Simulation summary

compound & symmetry & case & method & remark & result \\
\hline
N2H4 adsorbed on N/Ti-terminated TiN(100) & - & - & r2SCAN+rVV10//rev-vdW-DF2 & the same calculation in rev-vdW-DF2 missed its lab check on binding energies & harmonic free energy of adsorption at 10 Pa (200 °C) 0.09 eV; harmonic free energy of adsorption at 10 Pa (300 °C) 0.35 eV; harmonic free energy of adsorption at 10 Pa (400 °C) 0.60 eV \\
a single Ru adatom on Ta(110) with Ga in a quarter of its top layer & - & - & transition-state theory on PBEsol with r2SCAN+rVV10's prefactor & not checked against measurements; the added element's arrangement is assumed & rate per path of hopping in the easiest direction (25 °C) 1e-08 s⁻¹; rate per path of hopping in the easiest direction (100 °C) 0.00014 s⁻¹; rate per path of hopping in the easiest direction (250 °C) 7.0 s⁻¹; rate per path of hopping in the easiest direction (400 °C) 2800 s⁻¹ \\
amorphous In-Ga-Zn oxide (In:Ga:Zn = 5:1:6) & - & O atom (bonded to 4 Zn; 3.72 Å from the defect) at interstitial H (charge +1; as a hydroxyl; nearest metals Zn at 2.5 Å, Zn at 2.6 Å, In at 2.7 Å, In at 3.0 Å and Zn at 3.3 Å) & r2SCAN & not checked against measurements; a learned potential made the glass; without the cell's charged background, about 0.2 eV higher per unit of positive charge; with the core hole its sign may differ & initial-state O 1s binding-energy shift (relative to its element's mean in the defect-free film) 0.21 eV; initial-state O 1s binding-energy shift (relative to the same atom without the defect) 0.55 eV \\
zinc-blende GeSi & F-43m & Mg on Ge's site, ordered model, neutral, 2 unpaired electrons, 1e20 defects/cm³, 300 K, relaxation-time approximation & PBEsol (partly with r2SCAN force constants) + T-matrix and Boltzmann transport & the same calculation in r2SCAN missed its lab check; leaves out scattering by the defect's spin or reorientation; the change in the bonds probably reaches beyond the atoms calculated; rough, as its electronic state depends on the k-points; the real, disordered material conducts heat much less well & phonon frequency (below which 50% of the heat is carried) 1.3 THz; phonon mean free path (below which 50% of the heat is carried) 660 nm \\
*SiH$_3$Cl → *SiH$_2$Cl + *H on t-MoSi$_2$(112) (tetragonal phase, Si-terminated) & - & - & optB88-vdW//rev-vdW-DF2 & the same calculation in rev-vdW-DF2 missed its lab check & activation barrier from the adsorbed reactant 0.41 eV; energy of the transition state relative to the gas-phase reactant 0.01 eV \\
β-Si3N4(10-10) with 4.5 NH2 and 4.5 NH per nm² & - & etch step (*N)3Si(NH2) + HF(g) → (*N)2SiF(NH2) + *NH (HF breaking the Si-N back bond, with a neighbouring group of the surface as the proton's relay), 1.32 nm² cell & r2SCAN+rVV10 & this method missed its lab check on barriers & activation barrier (from the adsorbed state) 1.91 eV; transition-state energy (relative to the separated reactants) 1.01 eV; reverse barrier 1.50 eV \\
bare Ni(111) surface & - & ordered monolayer of the thiol C2H6S (R-SH → RS* + ½ H2, R = ethyl), 4.81 molecules per nm², 1 per cell & BEEF-vdW on rev-vdW-DF2 geometries & this kind of calculation missed its lab check; such changes were mostly too negative & change in work function on coating -1.87 eV \\
α-cristobalite SiO$_2$(101) slab with 4.9 surface F per nm² plus 2 F in place of each of 0.6 O per nm² & - & 1.63 nm² cell & r2SCAN+rVV10 & - & highest occupied level of the slab's upper half (relative to vacuum) -9.46 eV; lowest unoccupied level of the slab's upper half (relative to vacuum) -2.34 eV \\
gas-phase reaction HfMe(OMe)3 → HfMe(OMe)2 + OMe & - & - & a collision-limit estimate on r2SCAN-D4//PBE0-D3(BJ) & not checked against measurements & log10 of an upper bound on the high-pressure rate constant in s⁻¹ (200 °C) -34.0; log10 of an upper bound on the high-pressure rate constant in s⁻¹ (300 °C) -24.6; log10 of an upper bound on the high-pressure rate constant in s⁻¹ (400 °C) -18.0 \\
tetragonal P42/nmc ZrO$_2$ with Zn substituting 3.12% of the cation sites and charge-compensating vacancies on 1.56% of the O sites & - & clamped to the polar phase's (111) plane at -2% biaxial strain, in its own lowest orientation, one quasi-random Zr31ZnO63 cell & r2SCAN+rVV10 & - & effective coordination number of Zn 3.8; mean bond length of Zn 1.990 Å; effective coordination number of Zr 6.6; mean bond length of Zr 2.146 Å; effective coordination number of O 3.3; mean bond length of O 2.143 Å \\
amorphous mixed oxide of indium, gallium and zinc in the atomic proportions 1:3:2 & - & O atom (bonded to 1 In and 2 Ga; 3.08 Å from the defect) at interstitial H (charge -1; as H on metal; nearest metals In at 1.8 Å, Ga at 2.7 Å, Ga at 2.7 Å, Zn at 2.8 Å and Zn at 2.9 Å) & r2SCAN & such values missed their lab check; a learned potential made the glass; usually not the lowest form at this charge & quadrupole coupling C_Q of ¹⁷O 4.97 MHz; field-gradient asymmetry η 0.30 \\
the gas-phase dissociative electron attachment e⁻ + NbO2 → NbO⁻ + O & - & - & CCSD(T)//ωB97X-D3(BJ) & not checked against measurements; some of this molecule's thresholds have a large triples correction & thermochemical threshold energy at 0 K 5.38 eV \\
the gas-phase ion-pair formation e⁻ + BHMeCl → BMeCl⁺ + H⁻ + e⁻ & - & - & CCSD(T)//ωB97X-D3(BJ) & not checked against measurements & thermochemical threshold energy at 0 K 10.40 eV \\
gallium mononitride (GaN) & - & Cr replacing Ga (Cr$_\text{Ga}$), net spin 3 μB at charge 0 and 4 μB at charge -1 & r2SCAN & one charge would lose its carrier to a band & mass-weighted displacement ΔQ between the charge states (0/-1) 1.22 amu^½ Å; largest displacement of an atom between the charge states (0/-1) 0.14 Å \\
clean Ru(0001) surface & - & full inhibitor layer of 1-octanethiol (bound by OctSH → C8H17S* + ½ H2), 1.57 nm² cell, 5.7 molecules per nm² & RPBE//r2SCAN+rVV10 & r2SCAN+rVV10 missed its lab check on layers' densities and losses & mean reaction energy per molecule -0.64 eV; reaction energy of putting back the most weakly held molecule 0.64 eV \\
elementary step CH$_3$CH(O)CHN(CH$_2$)CH$_2$* + * → CH$_3$CHCHN(CH$_2$)CH$_2$* + O* on NiSi$_2$(111) with Si termination & - & - & rev-vdW-DF2 & - & C-O distance in the transition state (breaking bond) 2.02 Å; magnitude of the transition state's imaginary frequency (rigid slab) 308 cm-1; net Bader charge on the adsorbate in the transition state -2.08 e; zero-point correction to the forward barrier -0.08 eV \\
surface reaction MoCl* + H* = Mo* + HCl* on the (111) facet of Mo & - & - & rev-vdW-DF2 & this method missed its lab check; freeing the products takes more than this barrier; the saddle is mainly another motion than the bond's breaking; a reactant or product has no intact minimum & activation barrier from the separately adsorbed reactants 2.54 eV \\
gaseous GaMe(NEt2) & - & name: (diethylamido)(methyl)gallium & ωB97M-V//ωB97X-D3(BJ) & - & change in the cation's energy on relaxing from the neutral's geometry -1.46 eV; change in the anion's energy on relaxing from the neutral's geometry -0.52 eV \\
sinoite (disilicon dinitride oxide) & - & Al replacing Si next to interstitial H (Al$_\text{Si}$–H$_\text{i}$), charge -1, spin 1/2, about C1 symmetry, nucleus: N with 3 Si at 1.71 to 1.74 Å, 2.55 Å from the atom with the most spin & r2SCAN on HSE06 geometries & this charge is never the stable one & quadrupole coupling eQVzz/h of ¹⁴N -2.06 MHz; net spin on the atom (in its Voronoi cell) 0.036 electrons \\
clean amorphous InGaZnO$_4$ surface & - & C atom (bonded to 3 H and N; C-N 1.47 Å) of intact adsorbed Sn(NMe2)4, coverage 0.86 per nm² & PBEsol ΔSCF on r2SCAN+rVV10 geometries & its lab check passed, but had no case like this; one small patch, and a learned potential made the glass & core-level C 1s binding energy (from the vacuum level of the adsorbate-free surface, calibrated to one measured line) 291.53 eV \\
rearranged form of amorphous Al2O3 with OH, after replacing 0.9 OH per nm² by Cl & - & reaction OH(surface) + 1/2 Cl2(g) → Cl(surface) + 1/2 O2(g) + 1/2 H2(g), 1.11 nm² cell & HSE06//r2SCAN+rVV10 & not checked against measurements; one patch of a glass that a learned potential made & mean reaction energy (from zero up to this coverage) 1.25 eV \\
polar o-phase (Pca21) Hf$_{0.5}$Zr$_{0.5}$O$_2$ (110) film with 6 layers of metal ions and vacuum on both sides & - & polar axis c, Hf and Zr in alternate planes, bare & r2SCAN+rVV10 & not checked against measurements & mean bond length of O bound to 2 cations (at the surface) 2.00 Å; mean Bader charge of O bound to 2 cations (at the surface) -1.25 e; mean bond length of O bound to 3 cations (at the surface) 2.11 Å; mean Bader charge of O bound to 3 cations (at the surface) -1.31 e \\
gas-phase dissociative electron attachment e⁻ + CuCl(py) → Cu(py)⁻ (as loosely held pieces) + Cl & - & py: pyridine & PBE0-D3(BJ)//ωB97X-D3(BJ) & not checked against measurements & thermochemical threshold energy at 0 K 4.10 eV \\
ligand exchange reaction [Al(H$_2$O)$_6$]³⁺ + C$_2$F$_3$O$_2$⁻ → [Al(C$_2$F$_3$O$_2$)(H$_2$O)$_5$]²⁺ + H$_2$O in water & - & ligand, in any protonation state: trifluoroacetate & ωB97M-V/C-PCM//B3LYP-D4 with no outer waters & the same calculation in ωB97M-V/SMD missed its lab check & log10 of the binding constant at 25 °C 12.1 \\
gas-phase reaction Ru(cyclo[CHCHCHCHN])(EtCp) + SiF(OSiH3)3 → Ru(EtCp)F + Si(OSiH3)3(cyclo[NCHCHCHCH]) & - & second reactant: a molecular model of a fluoride; surface modeled: silica & r2SCAN-D4//ωB97X-D3(BJ) & not checked against measurements & reaction enthalpy at 298 K 224.2 kJ/mol \\
amorphous mixed oxide of indium, gallium and zinc in the atomic proportions 1:3:6 & - & O atom (bonded to 1 Ga and 3 Zn at 1.89 to 2.16 Å), defect-free, quenched sample 1 & r2SCAN with semicore states & such values missed their lab check; a learned potential made the glass & quadrupole coupling C_Q of ¹⁷O -2.04 MHz \\
electron-impact dissociative attachment of TaS$_2$ gas forming TaS and S⁻ & - & - & B2GP-PLYP-D3(BJ)//ωB97X-D3(BJ) & not checked against measurements; a ground state's spin is unsure & thermochemical threshold energy at 0 K 3.39 eV \\
gas-phase oxygen transfer Rh(acac)(CO) + N2O → RhO(acac)(CO) + N2 & - & acac: acetylacetonate & transition-state theory with Eckart tunneling on PBE0-D3(BJ)//ωB97X-D3(BJ) & the same calculation in ωB97M-V missed its lab check on rates; spin-contaminated; needs a change of spin, so may be far slower & log10 of the rate constant in cm³ molecule⁻¹ s⁻¹ (100 °C, singlet path, high-pressure limit) -20.4; log10 of the rate constant in cm³ molecule⁻¹ s⁻¹ (200 °C, singlet path, high-pressure limit) -19.0; log10 of the rate constant in cm³ molecule⁻¹ s⁻¹ (300 °C, singlet path, high-pressure limit) -18.0; log10 of the rate constant in cm³ molecule⁻¹ s⁻¹ (400 °C, singlet path, high-pressure limit) -17.3 \\
oxidation of the Si-Si bond in the silicon cluster model Si(SiH$_3$)$_2$(OH)-SiH$_3$ by Cl$_2$ in aqueous solution & - & 3 further explicit waters, etchant at 1 mol/L, one-step oxidation & PBE0-D3(BJ)/SMD//B3LYP-D4 & this method missed its lab check & Gibbs energy of the reactant complex relative to the separated reactants (25 °C) 14.2 kJ/mol; Gibbs energy of the transition state relative to the separated reactants (2 Si-Cl bonds form, Si-Si breaks and Cl-Cl breaks, 25 °C) 49.6 kJ/mol; Gibbs energy of the product complex relative to the separated reactants (25 °C) -368.8 kJ/mol \\
4H-SiC & P63mc & interstitial Hf, in the lowest form on its migration path & HSE06 & a rival form or path lies close; not checked against measurements & relaxation volume (charge +4, Fermi level at the valence band top) 18.8 Å³; relaxation volume (charge +4, Fermi level at the conduction band bottom) 20.3 Å³ \\
ZrO$_2$:Sc (Pca2₁, 12.5% cation-site substitution, 3.12% of O sites vacant for charge balance) & - & stress-free, one quasi-random Zr28Sc4O62 cell & LDA & not checked against measurements; the polar phase is strongly distorted & mean optical permittivity 5.39 \\
amorphous indium zinc oxide with an atomic In:Zn ratio of 1:2 & - & In atom (with a share of the trapped electrons; neighbours O at 2.18, 2.20, 2.26 and 2.36 Å; nearest metal Zn at 2.68 Å; 3.21 Å from the defect) at interstitial H (charge -1; as a hydroxyl; nearest metals Zn at 2.5 Å, Zn at 2.5 Å, Zn at 2.7 Å, In at 2.9 Å and Zn at 3.1 Å) & r2SCAN & such values missed their lab check, which had only other elements; a learned potential made the glass; it may ionize in a larger cell; metals trap two of the electrons, and in HSE06 such forms are almost never as stable as charge +1; includes a lasting rearrangement of the glass & quadrupole coupling C_Q of ¹¹⁵In -235 MHz; field-gradient asymmetry η 0.29 \\